First-principles data

amorphous HfO2 with 6.7 OH per nm², N atom (in C8H25N4Zr; bonded to 2 C and Zr; one of 2 alike) of reacted Zr(NMe2)4 (turned into C8H25N4Zr (with H from the slab, on Hf and O)), coverage 0.84 per nm²; r2SCAN+rVV10 (remark: one small patch, and a learned potential made the glass; other products may be lower); interatomic distance between bonded N and C atoms: 1.45 Å; interatomic distance between bonded N and Zr atoms: 2.10 Å; height above the topmost non-hydrogen atom of the adsorbate-free surface: 2.3 Å